First-principles data

* XeF2 on Ru(0001) with one hcp-hollow O per four surface Ru atoms in a (2×2) arrangement, coverage 0.99 per nm², reacted: split into Xe (on Ru) and 2 × F (on Ru), 2 Xe-F bonds opened: vdW-DF2 (remark: not checked against measurements) reactive adsorption energy from the gas (negative if exothermic) -4.84 eV
* SiCl4 adsorbed on bare β-Si3N4(0001), coverage 0.67 per nm², reacted: split into SiCl3 (on N and Si) and Cl (on Si), 1 Si-Cl bond opened: HSE06-D3//r²SCAN+rVV10 (remark: not checked against measurements; the surface is metastable, as it has a lower form; other products may be lower) reactive adsorption energy from the gas (negative if exothermic) -3.67 eV